| Formula | Symmetry | Case | Functional | Remark | Result |
|---|---|---|---|---|---|
| MgSc4In3 | Pmma | neutral In vacancy (site 3 of 3), 32-atom cell, from the pure elements | r²SCAN | - | defect formation enthalpy ΔH_f 2.19 eV |
| Hf3IrAu2Al3 | No. 157 | neutral missing Au atom (v_Au), 27-atom simulation cell | GGA-PBEsol | - | DOS within ~0.4 eV of E_F 0.573 states/eV per atom |
| Ca3SbBr3 | No. 221 | - | HSE | - | median photon energy of the optical transitions 6.299 eV |
| double perovskite Ca2ScOsO6 | - | (010)-oriented surface, thickness t = 5.6 Å | HSE | not the ground state | calculated band-gap energy 2.42 eV |
| Ir2Ni | - | film with its surfaces parallel to the (001) planes, film thickness ~12 Å, {110}-oriented with respect to the parent cubic axes, Pd in place of the outermost Ir | r²SCAN | - | calculated band-gap energy 0.00 eV |
| TaSn4S7Se3 | No. 156 | - | HSE06+D3(BJ) | - | DOS within ~0.4 eV of E_F 0.122 states/eV per atom |
| Sc5Ag4Zn | No. 123 | (110)-oriented surface, thickness t = 9.5 Å | r²SCAN | - | DOS within ~0.2 eV of E_F 0.968 states/eV per atom |
| MoPd2 | No. 63 | (110)-oriented surface, thickness t = 8.3 Å | HSE | doubtful: it includes the strain energy of another functional's geometry | surface energy 2.85 J m-2 |
| Ta3Pd7Au2 | No. 139 | Ta-site W (W_Ta) (next to 12 Pd), 1/6 substitution | HSE03 | - | DOS within ~0.4 eV of E_F 0.447 states/eV per atom |
| Ti6N5 | No. 12 | neutral missing N atom (v_N) (site 1 of 3), 33-atom simulation cell | r²SCAN | - | DOS within ~0.4 eV of E_F 0.421 states/eV per atom |
| Ba2Pb | No. 62 | (001)-oriented surface, thickness t = 5.3 Å | GGA-PBEsol | - | surface energy 0.51 J m-2 |
| Ti3Se4 | No. 176 | Ti-site Ga (Ga_Ti), 5.56% Ga doping | HSE | - | DOS within ~0.4 eV of E_F 0.362 states/eV per atom |